Simulation summary

[MS-B86bl] tetragonal La₂Rh₂In (P4/mbm), (100) facet, thickness t = 3.8 Å (remark: doubtful: it includes the strain energy of another functional's geometry): E_surf = 0.92 J/m²
[optB88-vdW] cubic PtCuAl (F4̄3m), (110) facet, thickness t = 6.1 Å (remark: doubtful: it includes the strain energy of another functional's geometry): E_surf = 1.31 J/m²
[mBEEF] rhombohedral AlBiS₂ (R3̄m), (112̄0) facet, thickness t = 7.0 Å (remark: doubtful: it includes the strain energy of another functional's geometry): E_surf = 0.22 J/m²
[HISS] ZrPdIn2 (Cmcm), (001) surface, 3.5 Å film (remark: doubtful: it includes the strain energy of another functional's geometry): E_surf = 1.70 J/m²